Calculated properties

monoclinic Ag$_{2}$In$_{2}$SnS$_{6}$ [C2/m] / r2SCAN shifted to the HSE06 gap / refractive index at long wavelengths: 2.77 / electronic permittivity: 7.65 / refractive index at 589 nm: 3.15 / birefringence at long wavelengths: 0.082 / birefringence at 589 nm: 0.258 / onset of direct absorption at 1 per μm: 1.88 eV